First-principles data

According to r2SCAN, MgRh4Zn2Si [#123] has a plasma frequency along the a axis of 5.8 eV and a plasma energy along the c axis of 5.5 eV.

At the r2SCAN level, Sc3As2Te [P63/mmc] shows a plasma frequency along the a axis of 3.5 eV and a plasma energy along the c axis of 0.57 eV.

At the PBEsol + spin-orbit coupling level, NiAs-type IrSn shows a ħω_p of 5.9 eV, an rms Fermi velocity √⟨v_F²⟩ of 0.76 ×10⁶ m/s, a total density of states at EF (spin up + spin down) of 0.44 per eV per atom, a λe-ph of 0.38, a transport EPC parameter of 0.38 and a λtr-weighted median phonon energy of 9.0 meV.

At the PBEsol level, Ba4Nb14O23 [#65] shows a plasma frequency along the a axis of 1.4 eV, a plasma frequency along the b axis of 1.6 eV and a plasma energy along the c axis of 3.1 eV.